Calculated properties

We ran DFT (r2SCAN) on HfNb₃C₄ [#164] and found that its rigidity modulus is 177 GPa and its Young's modulus (Y) is 442 GPa. When In₄S₃ [#12] (temperature: 600, bands: hse06, carriers: holes, doping: 19) is calculated with strained cells' stresses (r2SCAN), the longitudinal modulus used as AMSET input is 41 GPa.